DFT results

Formula	Space group	Case	Theory	Remark	Maximum local spin moment [μ_B]
CuAsF5	C2/c	-	HLE16	not the ground state	0.000
Ra2FeTaO6	Fm-3m	Cl atom occupying an O lattice site, sublattice concentration 1/24	r²SCAN	not the ground state; doubtful: the run may have ended in a false, metastable or unconverged electronic or spin state	3.917
BaCrP2O7	P-1	-	AM05	-	3.712
NiAg2Cu4	I4mm	(100)-oriented surface, film thickness 4.1 Å	HSE	-	1.036
ScHfRuCo	P4mm	-	HSE	doubtful	1.394
PrAlH6	R-3m	(11-20)-oriented surface, film thickness 6.3 Å	HSE03	-	1.877
erbium orthovanadate	I4_1/a	(001)-oriented surface, film thickness 11.0 Å	GGA-PBEsol	-	2.889
Sr2CoReO6	P2_1/c	(010)-oriented surface, film thickness 8.3 Å	r2SCAN+rVV10	not the ground state; doubtful	2.538
TmAl3B4O12	R32	-	TASK	-	1.906
LaHCl2	R3m	neutral vacancy on the La sublattice, simulation box of 28 atoms	r2SCAN+D3(BJ)	doubtful: differences from other cells or methods may come from unequal k-meshes, smearings or other settings	0.275
Co2TiSnO6	R3	-	revTPSS	-	2.600
Na2MnTiS4	P2/m	Fe substituting for Mn, 1 in 4	HSE	-	4.455